Calculated properties

tetragonal Al$_{2}$MgSe$_{4}$ in I$\bar{4}$2m, substitutional bromine impurity at the selenium site, site fraction 1/20 by hybrid DFT (HSE06) -> calculated widest DOS gap near the Fermi level E$_{F}$ 2.629 eV, calculated energy separation between the highest filled and lowest empty states 0.000 eV
rhombohedral AgPdPtB in R3m by r2SCAN+SOC -> mean density of states in a window of roughly ±0.2 eV centred on E$_{F}$ 0.215 states/eV per atom, average Fermi velocity 7.405 10⁵ m/s
CuGa3Ge in P3121 by optPBE-vdW (remark: doubtful: it includes the strain energy of another functional's geometry) -> E$_{form}$ 0.0 eV per atom
modified-fluorite RuO$_{2}$ by PBEsol+DMFT -> maximum PM-phase persistent d-shell moment 0.514 Bohr magnetons, instantaneous d-shell moment (maximum over sites) 1.676 Bohr magnetons
trigonal Ga$_{6}$Y$_{2}$La in P$\bar{3}$1m, substitutional tin impurity at the gallium site, site fraction 1/18 by hybrid DFT (HSE06) -> mean density of states in a window of roughly ±0.4 eV centred on E$_{F}$ 0.328 states/eV per atom
Pb$_{2}$O$_{3}$, slab model of the (001) surface, ~9 Å thick, outermost Pb replaced by Sn by DFT (r2SCAN) -> EA 4.6 eV
SnGeSi2O8 in P-4, neutral Si vacancy, 48-atom cell by DFT (r2SCAN) -> average nearest-neighbor outward relaxation at the defect site -0.200 Å, maximum change in position of a host atom 0.735 Å
orthorhombic Sn$_{2}$CuPd$_{5}$ in Pbam, neutral palladium vacancy (site 1 of 3), 32-atom cell, chemical potentials of the pure elements by hybrid DFT (HSE06) (remark: doubtful: it includes the strain energy of another functional's geometry) -> defect formation energy 1.4 eV
NiAs-type NbS in P63/mmc, Te substituting for S, 1 in 18 by GFN1-xTB (tight binding) -> mean density of states in a window of roughly ±0.4 eV centred on E$_{F}$ 1.795 states/eV per atom
KHBr2 in I4/mcm by HISS+SOC -> conduction-band effective mass 0.36 m0
CaMgY2 in P4/mmm, (110) surface, 10.6 Å film by r2SCAN+SOC -> vacuum work function 3.1 eV
tetragonal ordered Sr$_{0.5}$Ca$_{0.5}$IrSi in P4mm, neutral iridium vacancy, 24-atom cell, chemical potentials of the pure elements by optB88-vdW (remark: doubtful: it includes the strain energy of another functional's geometry) -> defect formation energy 2.2 eV